According to r²SCAN+U+rVV10, CsTiCl3 [C2/m] has a band gap pressure coefficient of -80.1 meV/GPa, a calculated band gap volume deformation potential of 1.62 eV, a calculated direct band gap deformation potential ∂Eg,dir/∂ln V of 1.49 eV, a logarithmic volume derivative of the magnetic moment of 0.10 and a bulk modulus under hydrostatic loading of 20.2 GPa.
According to DFT (r2SCAN), La5Sc4Sn4 [I4/m] has a mean Bader basin volume V_Bader of La of 29.3 Å^3, a mean Bader basin volume V_Bader of Sc of 17.3 Å^3 and a mean Bader basin volume V_Bader of Sn of 44.1 Å^3.
At the r²SCAN+U level, hexagonal Cs2NaFeF6 [R-3m] shows an energy offset ΔE to the next same-spin valence band of 0.00 eV and an energy distance to the opposite-spin VBM of 0.20 eV.
According to DFT (r2SCAN), Rb2B2P2O9 [P-1] has an absolute value of the nuclear quadrupole coupling constant of boron of 0.644 MHz, a highest-frequency B NQR line of 0.324 MHz, a zz component of the P electric-field-gradient tensor in its principal axis system of -4.61 ×10²¹ V/m² and a phosphorus electric field gradient (EFG) asymmetry parameter of 0.04.